{"compound": "Cu2CaO4", "space_group": "No. 53", "system": "at 300 K", "method": "DFT (r2SCAN)", "frequency below which heat is carried in 100 nm grains (50%) [cm-1]": 96, "frequency below which heat is carried in 100 nm grains (90%) [cm-1]": 259}